First-principles data

When a freestanding 1.24 nm (100) film of CoSi2 (cobalt disilicide) (space group Fm-3m, no. 225) (9 atomic layers, both faces Si-terminated, with 7.1 F atoms/nm² adsorbed in an ordered layer on the top face, 300 K, current along [011], by projection on atomic spheres) is calculated with r²SCAN, the G_ads/G_total (ballistic, adsorbed F) is 0.6 %, the fraction of the ballistic conductance carried by layer 1 from the top (Si) is 7.6 %, the fraction of the ballistic conductance carried by layer 2 from the top (Co) is 18.5 %, the fraction of the ballistic conductance carried by layer 3 from the top (Si) is 4.0 %, the fraction of the ballistic conductance carried by layer 4 from the top (Co) is 13.9 % and the fraction of the ballistic conductance carried by layer 5 from the top (Si) is 4.2 %. When a freestanding 1.12 nm (111) film of RuAl (ruthenium aluminide) (space group Pm-3m, no. 221) (13 atomic layers, both faces Al-terminated, 300 K, current along [10-1], by projection on atomic spheres) is calculated with r²SCAN, the fraction of the ballistic conductance carried by layer 1 from the top (Al) is 1.8 %, the fraction of the ballistic conductance carried by layer 2 from the top (Ru) is 17.7 %, the fraction of the ballistic conductance carried by layer 3 from the top (Al) is 0.5 %, the fraction of the ballistic conductance carried by layer 4 from the top (Ru) is 14.7 %, the fraction of the ballistic conductance carried by layer 5 from the top (Al) is 0.3 % and the fraction of the ballistic conductance carried by layer 6 from the top (Ru) is 14.8 %. We ran r²SCAN on a freestanding 1.24 nm (110) film of CoSi (cobalt monosilicide) (space group P213, no. 198) (24 atomic layers, both faces Si-terminated and cut 0.58 Å above the next Co/Si layer, 300 K, current along [001], by projection on atomic spheres) (remark: magnetic here, unlike the bulk, perhaps spuriously; functionals differ widely on its moments) and found that its fraction of the ballistic conductance carried by layer 1 from the top (Si) is 1.1 %, its proportion of the total ballistic conductance G_bal on the Co and Si atoms of plane 2 from the top is 8.3 %, its fraction of the ballistic conductance carried by layer 3 from the top (Co) is 5.1 %, its fraction of the ballistic conductance carried by layer 4 from the top (Co) is 4.4 %, its proportion of the total ballistic conductance G_bal on the Co and Si atoms of plane 5 from the top is 5.2 % and its fraction of the ballistic conductance carried by layer 6 from the top (Si) is 0.6 %. When a freestanding 0.77 nm (100) film of Ir (iridium) (space group Fm-3m, no. 225) (4 atomic layers, 300 K, current along [011], by projection on atomic spheres) is calculated with r²SCAN, the relative contribution of atomic layer 1 from the top to the ballistic conductance is 29.7 % and the relative contribution of atomic layer 2 from the top to the ballistic conductance is 20.3 %. When a freestanding 0.69 nm (100) film of Co (cobalt) (space group Fm-3m, no. 225) (4 atomic layers, 300 K, current along [011], by projection on atomic spheres) is calculated with GGA-PBEsol (remark: a lower magnetic state may have been missed), the relative contribution of atomic layer 1 from the top to the ballistic conductance is 26.2 % and the relative contribution of atomic layer 2 from the top to the ballistic conductance is 23.8 %. We ran r²SCAN on a freestanding 1.68 nm (10-10) film of MoP (molybdenum phosphide) (space group P-6m2, no. 187) (12 atomic layers, unlike faces with the top one P-terminated, 300 K, current along [0001], by projection on atomic spheres) and found that its fraction of the ballistic conductance carried by layer 1 from the top (P) is 4.0 %, its fraction of the ballistic conductance carried by layer 2 from the top (Mo) is 25.1 %, its fraction of the ballistic conductance carried by layer 3 from the top (P) is 1.4 %, its fraction of the ballistic conductance carried by layer 4 from the top (Mo) is 13.5 %, its fraction of the ballistic conductance carried by layer 5 from the top (P) is 1.3 % and its fraction of the ballistic conductance carried by layer 6 from the top (Mo) is 12.5 %. When a freestanding 1.48 nm (110) film of AlIr (space group Pm-3m, no. 221) (7 atomic layers, 300 K, current along [001], by projection on atomic spheres) is calculated with r²SCAN, the proportion of the total ballistic conductance G_bal on the Al and Ir atoms of plane 1 from the top is 22.0 %, the proportion of the total ballistic conductance G_bal on the Al and Ir atoms of plane 2 from the top is 14.3 %, the proportion of the total ballistic conductance G_bal on the Al and Ir atoms of plane 3 from the top is 9.9 % and the proportion of the total ballistic conductance G_bal on the Al and Ir atoms of plane 4 from the top is 7.7 %. We ran r²SCAN on a freestanding 1.82 nm (110) film of NiAl (nickel monoaluminide) (space group Pm-3m, no. 221) (9 atomic layers, with 8.6 F atoms/nm² adsorbed in an ordered layer on the top face, 300 K, current along [001], by projection on atomic spheres) and found that its G_ads/G_total (ballistic, adsorbed F) is 1.0 %, its proportion of the total ballistic conductance G_bal on the Al and Ni atoms of plane 1 from the top is 12.0 %, its proportion of the total ballistic conductance G_bal on the Al and Ni atoms of plane 2 from the top is 10.6 %, its proportion of the total ballistic conductance G_bal on the Al and Ni atoms of plane 3 from the top is 9.7 %, its proportion of the total ballistic conductance G_bal on the Al and Ni atoms of plane 4 from the top is 10.1 % and its proportion of the total ballistic conductance G_bal on the Al and Ni atoms of plane 5 from the top is 10.1 %. We ran r²SCAN on a freestanding 0.76 nm (110) film of Cu (copper) (space group Fm-3m, no. 225) (6 atomic layers, with 5.5 H atoms/nm² adsorbed in an ordered layer on the top face, 300 K, current along [1-10], by projection on atomic spheres) and found that its relative contribution of atomic layer 6 from the top to the ballistic conductance is 16.1 %. We ran r²SCAN on a freestanding 0.94 nm (111) film of Al3Sc (scandium trialuminide) (space group Pm-3m, no. 221) (4 atomic layers, 300 K, current along [10-1], by projection on atomic spheres) and found that its proportion of the total ballistic conductance G_bal on the Al and Sc atoms of plane 1 from the top is 24.8 % and its proportion of the total ballistic conductance G_bal on the Al and Sc atoms of plane 2 from the top is 25.2 %. We ran r²SCAN on a freestanding 0.78 nm (001) film of WSi2 (tungsten disilicide) (space group I4/mmm, no. 139) (6 atomic layers, both faces Si-terminated and cut 1.29 Å above the next W layer, 300 K, current along [010], by projection on atomic spheres) and found that its fraction of the ballistic conductance carried by layer 1 from the top (Si) is 8.3 %, its fraction of the ballistic conductance carried by layer 2 from the top (W) is 39.8 % and its fraction of the ballistic conductance carried by layer 3 from the top (Si) is 1.9 %.